DFT results

Calculations on Dy4Si2O7S3 (#141) with r2SCAN meta-GGA yield a principal component of the electric field gradient at the silicon site of 2.72 ×10²¹ V/m² and an asymmetry parameter of the electric field gradient at Si of 0.97.

With r2SCAN meta-GGA, we obtain for Mg4MnTa3N8 (#166) a principal component of the electric field gradient at the manganese site of 1.66 ×10²¹ V/m², an asymmetry parameter of the electric field gradient at Mn of 0.00, a magnitude of the Mn quadrupole coupling constant of 13.2 MHz, a max. NQR freq. (Mn) of 3.97 MHz, a principal component of the electric field gradient at the tantalum site of 9.11 ×10²¹ V/m² and an asymmetry parameter of the electric field gradient at Ta of 0.41.